First-principles data

1. Li<sub>2</sub>CeP<sub>2</sub> in P-3m1, element: P, hole: whole: r²SCAN, with a whole hole first inflection of the P K edge with a whole hole 2141.2 eV, first peak of the P K edge with a whole hole 2141.8 eV, cross-section at the first peak of the P K edge with a whole hole 0.07 Mb, tallest peak of the P K edge with a whole hole 2149.7 eV
2. Zr<sub>2</sub>O(PO<sub>4</sub>)<sub>2</sub> in Cmce, element: P, hole: whole: r²SCAN, with a whole hole first inflection of the P K edge with a whole hole 2149.9 eV, first peak of the P K edge with a whole hole 2153.1 eV, cross-section at the first peak of the P K edge with a whole hole 0.587 Mb, tallest peak of the P K edge with a whole hole 2153.1 eV